Cu$_{2}$HgSnS$_{2}$Te$_{2}$ (space group Fmm2, orthorhombic) | DFT (PBEsol) | average DOS within approximately ±0.2 eV of the Fermi level: 0.120 states/eV per atom | Hill-averaged shear modulus G$_{H}$: 19.95 GPa | Young's modulus (Voigt–Reuss–Hill average): 53.87 GPa | Hill-averaged Poisson ratio: 0.350 | longitudinal sound speed in the polycrystalline material: 3.688 km s⁻¹ | transverse sound velocity v$_{t}$ of the polycrystalline aggregate: 1.769 km s⁻¹
MgY2B6 (space group P6/mmm) | MS-B86bl | average DOS within approximately ±0.2 eV of the Fermi level: 0.323 states/eV per atom
CaZnLaAg (space group P4mm, tetragonal) | DFT (PBEsol) | average DOS within approximately ±0.2 eV of the Fermi level: 0.802 states/eV per atom | Hill-averaged shear modulus G$_{H}$: 21.43 GPa | Young's modulus (Voigt–Reuss–Hill average): 55.43 GPa | C$_{11}$: 58.10 GPa | C$_{12}$: 37.01 GPa | C$_{13}$: 36.06 GPa
V$_{4}$CN$_{3}$ (space group Pmm2, orthorhombic) | HSE06 hybrid DFT | average DOS within approximately ±0.2 eV of the Fermi level: 0.436 states/eV per atom
MgZr$_{3}$Au$_{2}$NiAl$_{2}$ (space group Amm2, orthorhombic) | r2SCAN+SOC | average DOS within approximately ±0.2 eV of the Fermi level: 0.566 states/eV per atom
infinite-layer SrCuO2 (space group P4/mmm) | optPBE-vdW | average DOS within approximately ±0.2 eV of the Fermi level: 0.189 states/eV per atom | Fermi velocity averaged over the Fermi surface: 6.516 10⁵ m/s
GdYIr$_{3}$Ga (space group R3m, rhombohedral), at 12 GPa | DFT (PBEsol) | average DOS within approximately ±0.2 eV of the Fermi level: 0.536 states/eV per atom | spin polarization around the Fermi energy: 0.38 % | maximum local spin moment: 6.958 μ_B
CaPd2P4 (space group I4/mmm), on the lattice of BaPd2P4 | r2SCAN-L | average DOS within approximately ±0.2 eV of the Fermi level: 0.246 states/eV per atom
WCu4 (space group I4/mmm) | r2SCAN meta-GGA | average DOS within approximately ±0.2 eV of the Fermi level: 0.393 states/eV per atom | isotropically averaged Drude plasma energy: 6.364 eV | free-carrier plasma energy in the ab plane: 7.151 eV | unscreened plasma frequency along c: 4.386 eV | bulk resistivity × MFP, directional mean: 9.736 10⁻¹⁶ Ω m² | ρλ perpendicular to the c-axis: 7.883 10⁻¹⁶ Ω m²
BaPt$_{3}$O$_{6}$ (space group Cmmm, orthorhombic) | BEEF-vdW | average DOS within approximately ±0.2 eV of the Fermi level: 0.275 states/eV per atom
NbPd$_{2}$P$_{2}$ (space group P$\bar{3}$m1, trigonal) | DFT (PBEsol) | average DOS within approximately ±0.2 eV of the Fermi level: 0.545 states/eV per atom | Hill-averaged shear modulus G$_{H}$: 52.95 GPa | Young's modulus (Voigt–Reuss–Hill average): 144.7 GPa | C$_{11}$: 249.8 GPa | C$_{12}$: 136.9 GPa | C$_{13}$: 154.2 GPa
Ba$_{2}$NiZn (space group R3m, rhombohedral) | DFT (PBEsol) | average DOS within approximately ±0.2 eV of the Fermi level: 0.786 states/eV per atom | Fermi velocity averaged over the Fermi surface: 3.090 10⁵ m/s | Hill-averaged shear modulus G$_{H}$: 7.09 GPa | Young's modulus (Voigt–Reuss–Hill average): 18.82 GPa | C$_{11}$: 41.46 GPa | C$_{12}$: 21.53 GPa
InGa$_{4}$PSb$_{4}$ (space group R3m, rhombohedral) | HSEsol | average DOS within approximately ±0.2 eV of the Fermi level: 0.029 states/eV per atom
HfNi2Si2 (space group I4/mmm) | HSEsol | average DOS within approximately ±0.2 eV of the Fermi level: 0.314 states/eV per atom
MgHf$_{3}$C$_{4}$ (space group Pm$\bar{3}$m, cubic) | HISS | average DOS within approximately ±0.2 eV of the Fermi level: 0.374 states/eV per atom
YRhPtPd (space group Pmmm, orthorhombic), fixed ScRhPtPd cell | DFT-LDA | average DOS within approximately ±0.2 eV of the Fermi level: 0.906 states/eV per atom | Fermi velocity averaged over the Fermi surface: 3.930 10⁵ m/s
Fe2SnGe (space group Fm-3m), on the lattice of Fe2AlGe | r2SCAN meta-GGA | average DOS within approximately ±0.2 eV of the Fermi level: 0.501 states/eV per atom | Fermi velocity averaged over the Fermi surface: 1.836 10⁵ m/s | maximum local spin moment: 0.000 μ_B
YHf$_{2}$N$_{3}$ (space group P$\bar{3}$m1, trigonal), uniaxial ε_[0001] = +2%, ε$_{⊥}$ = 0 | HSE06 hybrid DFT | average DOS within approximately ±0.2 eV of the Fermi level: 0.216 states/eV per atom | strain energy per atom: 7.045 meV atom⁻¹ | uniaxial stress σ (positive in tension): 9.024 GPa
SrRhAl$_{6}$ (space group P4/mmm, tetragonal) | r2SCAN+SOC | average DOS within approximately ±0.2 eV of the Fermi level: 0.335 states/eV per atom
TaNb$_{2}$Mn$_{3}$ (space group P4/mmm, tetragonal) | DFT-LDA | average DOS within approximately ±0.2 eV of the Fermi level: 0.343 states/eV per atom
Zr$_{2}$RuZn$_{2}$ (space group I4/mmm, tetragonal) | optB88-vdW | average DOS within approximately ±0.2 eV of the Fermi level: 0.818 states/eV per atom
Hf$_{2}$Ti$_{2}$Al$_{3}$ (space group P6/mmm, hexagonal) | r2SCAN meta-GGA | average DOS within approximately ±0.2 eV of the Fermi level: 0.475 states/eV per atom
Mn$_{3}$Ge (space group I4/mmm, tetragonal), biaxial ε$_{∥}$ = +0.5%, (100) plane | DFT (PBEsol) (remark: not the ground state) | average DOS within approximately ±0.2 eV of the Fermi level: 0.753 states/eV per atom | Fermi velocity averaged over the Fermi surface: 2.598 10⁵ m/s | spin polarization around the Fermi energy: -9.65 % | maximum local spin moment: 1.783 μ_B | strain energy per atom: 0.489 meV atom⁻¹ | half-trace of the in-plane stress tensor (compression negative): 1.227 GPa; vs experiment: unstrained Mn3Ge (D0_22, I4/mmm): ordered moment = 1.9 μB (for Mn, 298 K, composition Mn3.4Ge, site II)
CaLa$_{2}$Zn (space group P4/mmm, tetragonal), biaxial ε$_{∥}$ = +1.6%, (100) plane | r2SCAN+SOC | average DOS within approximately ±0.2 eV of the Fermi level: 1.089 states/eV per atom | Fermi velocity averaged over the Fermi surface: 2.568 10⁵ m/s | strain energy per atom: 2.192 meV atom⁻¹ | half-trace of the in-plane stress tensor (compression negative): 0.638 GPa